formula  symmetry  method  frequency of the lowest Γ-point optical mode (negative values denote imaginary frequencies) [1/cm]
SrFeSiO2  P4/mmm  PET-OMat-S (machine-learned potential)  -156.3
FeSi-type ruthenium monosilicide  #198  DFT-r2SCAN  165.6